| compound | symmetry | theory | result | measured |
|---|---|---|---|---|
| rhombohedral NiMn<sub>2</sub>V<sub>3</sub>(PO<sub>4</sub>)<sub>6</sub> | R3, no. 146 | r²SCAN+U | conduction-band effective mass parallel to the ab plane 34 m0; conduction-band effective mass along c 21 m0 | - |
| Y2O2Se | P-3m1 | r²SCAN | electric field gradient (EFG) V<sub>zz</sub> at selenium nuclei 6.41 ×10²¹ V/m²; electric field gradient asymmetry η at the selenium nucleus 0.00 | - |
| body-centered cubic sodium | - | r²SCAN | ΔE<sub>f</sub> 0.00 eV per atom | - |
| trigonal Cs<sub>3</sub>Bi<sub>2</sub>F<sub>9</sub> | P321, no. 150 | r²SCAN | Bi–F nearest-neighbor distance 2.13 Å; Cs–F nearest-neighbor distance 2.91 Å | - |
| ZrNi2Pt | P4/mmm | r²SCAN | electronic density of states at the Fermi level N(E<sub>F</sub>) 0.31 per eV per atom | - |
| orthorhombic CuNiRhS<sub>4</sub> | Imma, no. 74 | r²SCAN | electric field gradient (EFG) V<sub>zz</sub> at copper nuclei 0.93 ×10²¹ V/m²; electric field gradient asymmetry η at the copper nucleus 0.92; magnitude of C<sub>Q</sub>(Cu) 4.96 MHz; position of the highest-frequency peak in the copper NQR spectrum 2.81 MHz; electric field gradient (EFG) V<sub>zz</sub> at nickel nuclei -2.64 ×10²¹ V/m²; electric field gradient asymmetry η at the nickel nucleus 0.31 | - |
| tetragonal NaAcTiO<sub>4</sub> | P4/nmm, no. 129 | r²SCAN | electric field gradient (EFG) V<sub>zz</sub> at titanium nuclei 2.34 ×10²¹ V/m²; electric field gradient asymmetry η at the titanium nucleus 0.00; magnitude of C<sub>Q</sub>(Ti) 14.0 MHz; position of the highest-frequency peak in the titanium NQR spectrum 2.99 MHz | - |
| orthorhombic Sc<sub>4</sub>SbS<sub>2</sub> | Cmcm, no. 63 | r²SCAN | bulk modulus 91 GPa | - |
| tetragonal Y<sub>2</sub>Ni<sub>3</sub>RuGe<sub>4</sub> | P-4m2, no. 115 | r²SCAN | width of the hyperbolic region 0.00 eV; mean imaginary dielectric constant ε₂ due to interband transitions at wavelengths of 800 to 2500 nm 37 | - |
| Sr10(AsO4)6S | P-3 | r²SCAN | splitting of the top two valence bands 0.00 eV | - |
| hexagonal SnTeSe<sub>3</sub> | P6<sub>3</sub>mc, no. 186 | r²SCAN+rVV10 | real part of the dielectric function at 633 nm 11; absorptive part ε<sub>2</sub> of the complex permittivity for 633 nm light 28 | - |
| Sr2Pt4AuIn3 | P-4m2 | r²SCAN | bulk modulus 93 GPa | - |
| CdSe | P63mc | r²SCAN+rVV10 | in-plane (ab) hole effective mass 1.0 m0; hole eff. mass (c direction) 1.2 m0 | CdSe (hexagonal (C6v), P63mc): hole mass = 1.1 m_e (single crystal, along c, A band); CdSe (hexagonal, P63mc): hole mass = 0.45 m_e (in the basal plane, 298 K) |
| triclinic Mg<sub>5</sub>I<sub>2</sub>O<sub>12</sub> | P1, no. 1 | r²SCAN shifted to the HSE06 gap | n(0) 1.80; electronic dielectric constant 3.25; n(589 nm) 1.83; long-wavelength Δn 0.031; double refraction for 589 nm light 0.033; reciprocal dispersive power 44 | - |
| Ag2Sc2NpS6 | C2/m | r²SCAN | electron effective mass m* 5.40 m0 | - |
| delafossite silver nickelate | R-3m, no. 166 | r²SCAN+U | ΔE<sub>f</sub> -0.76 eV per atom | - |
| orthorhombic ScVCo<sub>2</sub>Sb<sub>2</sub> | Pmn2<sub>1</sub>, no. 31 | r²SCAN shifted to the HSE06 gap | theoretical absorption threshold measured from the band-gap energy 0.36 eV; E<sub>onset</sub> (direct absorption, α = 10/μm) 1.65 eV; α<sub>direct</sub> at λ = 589 nm 47 per μm; ideal solar conversion efficiency of a 0.5 micron thick PV cell without phonon-assisted absorption 22.7 % | - |
| cubic Ra<sub>2</sub>YbRuO<sub>6</sub> | Fm-3m, no. 225 | r²SCAN | net spin moment 0.00 Bohr magnetons per atom | - |
| orthorhombic C<sub>3</sub>H<sub>10</sub>N<sub>2</sub>TeZn | Pbcm, no. 57 | r²SCAN+rVV10 shifted to the HSE06 gap | refractive index for 589 nm light polarised parallel to the a-axis 1.95; real part of the refractive index for E ∥ b at 589 nm 2.00; index of refraction along c at a wavelength of 589 nm 1.87 | - |
| K2SnTe2S | C2/m | r²SCAN+rVV10 | mean atoms-in-molecules (AIM) basin volume for K 24.1 Å^3; mean atoms-in-molecules (AIM) basin volume for Sn 23.9 Å^3; mean atoms-in-molecules (AIM) basin volume for Te 53.0 Å^3; mean atoms-in-molecules (AIM) basin volume for S 44.6 Å^3 | - |
| scheelite-type sodium lanthanum tungstate | I-4, no. 82 | r²SCAN | mean atoms-in-molecules (AIM) basin volume for Na 8.6 Å^3; mean atoms-in-molecules (AIM) basin volume for La 17.8 Å^3; mean atoms-in-molecules (AIM) basin volume for W 10.2 Å^3; mean atoms-in-molecules (AIM) basin volume for O 14.9 Å^3 | - |
| Ag3CrCl7 | Cm | r²SCAN+U+rVV10 | Cr–Cl nearest-neighbor distance 2.30 Å; Ag–Cl nearest-neighbor distance 2.48 Å | - |
| Rb3BAsP | Cc | r²SCAN+rVV10 | B–P nearest-neighbor distance 1.76 Å; B–As nearest-neighbor distance 1.88 Å; Rb–B nearest-neighbor distance 3.21 Å | - |
| monoclinic silver pyrosilicate | C2/m, no. 12 | r²SCAN + spin-orbit coupling | spin-orbit-induced spin splitting in the valence band 0.00 meV; valence-band spin-splitting constant 0.00 eV Å; conduction-band spin splitting 0.00 meV; conduction-band spin-splitting coefficient α 0.00 eV Å | - |